GaN, layered hexagonal, buckling suppressed by constraint, cation-site dopants Mg (25%) and Ti (25%) (zero external stress, random alloy modelled by one Ga24Mg12Ti12N48 SQS) was studied in r²SCAN (remark: not checked against measurements), where its unit-cell dimension a equals 3.426 Å and its unit-cell parameter c equals 4.439 Å.